Calculated properties

aqueous [Hf(C2O4)(OH)4]²⁻, distorted octahedral, singlet, ligand bound by 2 carboxyl O; ligand, in any protonation state: oxalate
functional: ωB97M-V/SMD//B3LYP-D4 with no outer waters
lowest Wiberg bond order from Hf to the ligand's carboxyl O: 0.36
highest Wiberg bond order from Hf to the ligand's carboxyl O: 0.39
lowest Wiberg bond order from Hf to hydroxide: 0.69
highest Wiberg bond order from Hf to hydroxide: 0.79